DFT results

crystal & system & method & remark & thermodynamic transition level ε(-1/-2) relative to the valence band maximum of amorphous InGaZnO$_4$ [eV] \\
\hline
interstitial O near a-SiO$_2$ on a-InGaZnO$_4$, model 2 & site in a-SiO$_2$ at 0.4 Å from interface no. 2, bound to 2 O in the +2 state and to 1 Si plus 2 Zn in the -2 state & DFT (r2SCAN) & one site in one model; includes a wider rearrangement of the stack; the defect moves or rebonds away from this site; not converged with the cell's size; the same calculation in HSE06 missed its lab check & 0.94 \\